Crystal & Symmetry & Functional & Result \\
\hline
Ta2WFe & Fm-3m & r2SCAN meta-GGA & mean Bader basin volume (Ta) 14.7 Å³; mean Bader basin volume (W) 19.5 Å³; mean Bader basin volume (Fe) 13.7 Å³ \\
GaPTa$_{4}$ & P4/mcc, No. 124 & r2SCAN meta-GGA & absorption of a small sphere in water (400 to 700 nm) 11 μm²/μm³; absorption of a small sphere in water (700 to 1350 nm) 4.3 μm²/μm³ \\
Ag4Zn2In & P1 & r2SCAN meta-GGA & resistivity times mean free path along worst axis 12.8 ×10⁻¹⁶ Ω m² \\
C$_{8}$H$_{14}$N$_{4}$NiO$_{8}$ & C2/c, No. 15 & r2SCAN+rVV10 & electrons per atom (filled shells, Ni 3d) 8.3; band centre from the valence band top (filled shells, Ni 3d) -1.15 eV; electrons per atom (filled shells, C 2p) 2.3; band centre from the valence band top (filled shells, C 2p) -5.74 eV; electrons per atom (filled shells, O 2p) 4.9; band centre from the valence band top (filled shells, O 2p) -4.18 eV \\
AgCl$_{8}$H$_{2}$Np & P$\bar{1}$, No. 2 & r2SCAN+rVV10 & mean electron effective mass 3.90 electron masses \\
Br$_{6}$CsPaRb & P$\bar{3}$1c, No. 163 & r2SCAN+rVV10 & field gradient Vzz (Cs) 3.46 ×10²¹ V/m²; field gradient's asymmetry (Cs) 0.00; quadrupole coupling size (Cs) 0.287 MHz; highest NQR line (Cs) 0.061 MHz; field gradient Vzz (Rb) 3.43 ×10²¹ V/m²; field gradient's asymmetry (Rb) 0.00 \\
LiBi3O4At2 & Amm2 & r2SCAN meta-GGA & electrons per atom (filled shells, At 6p) 5.4; band centre from the valence band top (filled shells, At 6p) -1.77 eV \\
BaH$_{3}$NaPt & P6$_{3}$/mmc, No. 194 & HSE06 hybrid DFT & calculated band gap 1.82 eV \\
NbRuTaV & P4mm, No. 99 & r2SCAN meta-GGA & nearest neighbours (Nb–V) 2.71 Å; nearest neighbours (Ta–V) 2.72 Å; nearest neighbours (Ta–Ru) 2.73 Å \\
K$_{2}$S$_{2}$SeSi & C2/m, No. 12 & r2SCAN+rVV10 & band centre from the valence band top (filled shells, S 3p) -2.06 eV \\
ClHOSn & C2/m, No. 12 & r2SCAN+SOC & valence spin splitting 0.00 meV; valence spin splitting coefficient α 0.00 eV Å; conduction spin splitting 0.00 meV; conduction spin splitting coefficient α 0.00 eV Å \\
AlCuNiPd & I$\bar{4}$m2, No. 119 & r2SCAN meta-GGA & quadrupole coupling size (Pd) 83.7 MHz; highest NQR line (Pd) 25.1 MHz; field gradient Vzz (Cu) -1.91 ×10²¹ V/m²; field gradient's asymmetry (Cu) 0.00; quadrupole coupling size (Cu) 10.1 MHz; highest NQR line (Cu) 5.07 MHz \\